* fluorinated bixbyite Y2O3(111) surface (3.1 bridging F/nm²), S atom (in C2H5S; bonded to C, and to 3 Y of the surface) of reacted EtSH (split into C2H5S (on Y) and H (on O)), surface coverage 0.52 nm⁻²: HSE06 ΔSCF on r²SCAN+rVV10 geometries (remark: its lab check passed, but had no case like this; other products may be lower) EB(S 2p3/2) (adsorbate-free surface E_vac = 0, calibrated to one experimental line) 166.14 eV